Computed values

crystal; space group; case; method; result
Mo3ReS8; Pmm2; Br substituting for S (site 1 of 4), 12.5% Br; PBE+D3(BJ); density of electronic states g(E) within roughly 0.4 eV on either side of the Fermi level 0.447 states/eV per atom
Zr4C3N; Pm-3m, no. 221; -; DFT (PBE); density of electronic states g(E) within roughly 0.4 eV on either side of the Fermi level 0.198 states/eV per atom
Ga6AsP3N2; P1, no. 1; -; PET-OMat-S (machine-learned potential); volume 17.7 Å³/atom
GeSi5N8; Pm, no. 6; -; DFT (PBE); "calculated largest spacing between adjacent energy levels near the Fermi level 4.110 eV; calculated highest occupied to lowest unoccupied eigenvalue gap 4.110 eV"